Q: What does GGA-PBEsol give for wurtzite CdSe (P63mc) (at 4 GPa)?
A: The θ_D from the mean sound velocity is 157.3 K.
Experimentally, CdSe (P63mc) at ambient pressure has a Debye temperature of 181 K.

Task: estimate the GGA-PBEsol result for trigonal NbWCSi (P3m1).
Answer: θ_D from the mean sound velocity 441.2 K

Q: What does r²SCAN give for trigonal TaSiC2 (P3m1)?
A: The θ_D from the mean sound velocity is 541.6 K.

Task: estimate the PET-MAD-S 1.6 (machine-learned potential) result for K2CaMgF6 (Fm-3m).
Answer: θ_D from the mean sound velocity 448.8 K

Q: What does GGA-PBEsol give for tetragonal Al2RhCu (P4/mmm)?
A: The θ_D from the mean sound velocity is 418.3 K.

Q: What does LDA give for tetragonal AlCuIr2 (P4/mmm)?
A: The θ_D from the mean sound velocity is 383.3 K.

Task: estimate the GGA-PBEsol result for rhombohedral MoWC (R3m).
Answer: θ_D from the mean sound velocity 473.6 K

Q: What does GGA-PBEsol give for tetragonal GeSi3 (P-4m2)?
A: The θ_D from the mean sound velocity is 521.0 K.

Q: What does GGA-PBEsol give for defect chalcopyrite mercury thiogallate?
A: The θ_D from the mean sound velocity is 252.0 K.

Task: estimate the r²SCAN result for tetragonal RuMoTi2 (P4/mmm).
Answer: θ_D from the mean sound velocity 425.2 K

Q: What does GGA-PBEsol give for trigonal AlCuNi (P3m1)?
A: The θ_D from the mean sound velocity is 427.3 K.

Task: estimate the r²SCAN result for orthorhombic NbTa2CN2 (Amm2).
Answer: θ_D from the mean sound velocity 566.2 K

Task: estimate the GGA-PBEsol result for tetragonal Al2CuNi (P4/mmm).
Answer: θ_D from the mean sound velocity 494.2 K

Task: estimate the GGA-PBEsol result for rhombohedral KN3 (potassium azide) (R-3m).
Answer: θ_D from the mean sound velocity 207.1 K

Task: estimate the GGA-PBEsol result for NbTa (Pm-3m).
Answer: θ_D from the mean sound velocity 258.0 K
Measurements on Nb0.5Ta0.5 (alloy, Im-3m) find a Debye temperature of 261 K.

Task: estimate the GGA-PBEsol result for BeZnS2 (P3m1).
Answer: θ_D from the mean sound velocity 466.4 K

Q: What does LDA give for tetragonal W2Mo (I4/mmm) (with the lattice vectors of NbW2)?
A: The θ_D from the mean sound velocity is 376.5 K.

Task: estimate the GGA-PBEsol result for Au (Fm-3m).
Answer: θ_D from the mean sound velocity 146.4 K
In experiments on it, the Debye temperature is 170 K (fcc).

Task: estimate the GGA-PBEsol result for trigonal MoWCGe (P3m1).
Answer: θ_D from the mean sound velocity 523.8 K

Task: estimate the r²SCAN result for fcc copper.
Answer: θ_D from the mean sound velocity 370.7 K
In the lab, Cu (Fm-3m) shows a Debye temperature of 342 K (fcc, 0 K, calorimetric).

Task: estimate the PET-OMAD-S (machine-learned potential) result for hexagonal NbHf3B8 (P6/mmm).
Answer: θ_D from the mean sound velocity 685.8 K

Task: estimate the revPBE result for trigonal ZnMgSe2 (P3m1).
Answer: θ_D from the mean sound velocity 242.2 K

Q: What does GGA-PBEsol give for tetragonal AlCuAgZr (P4mm)?
A: The θ_D from the mean sound velocity is 315.5 K.

Task: estimate the GGA-PBEsol result for Na3As-type lithium phosphide.
Answer: θ_D from the mean sound velocity 659.9 K

Q: What does GGA-PBEsol give for trigonal AuCuPd2 (P3m1)?
A: The θ_D from the mean sound velocity is 276.0 K.

Q: What does r²SCAN give for hexagonal nickel selenide (P6_3/mmc)?
A: The θ_D from the mean sound velocity is 252.3 K.

Q: What does GGA-PBEsol give for AlB2-type yttrium diboride?
A: The θ_D from the mean sound velocity is 800.6 K.

Task: estimate the GGA-PBEsol result for trigonal MoWCSi (P3m1).
Answer: θ_D from the mean sound velocity 577.1 K

Q: What does GGA-PBEsol give for wurtzite ZnS (P63mc) (at 5 GPa)?
A: The θ_D from the mean sound velocity is 344.9 K.
When ZnS (phase not stated) at ambient pressure is measured, the Debye temperature is 315 K (calorimetric, low-temperature limit).

Task: estimate the GGA-PBEsol result for TiTaGe2 (R-3m).
Answer: θ_D from the mean sound velocity 312.3 K

Task: estimate the GGA-PBEsol result for rhombohedral InYN2 (R-3m).
Answer: θ_D from the mean sound velocity 517.6 K

Task: estimate the GGA-PBEsol result for cubic RuSc (Pm-3m) (with the lattice vectors of TiRu).
Answer: θ_D from the mean sound velocity 435.8 K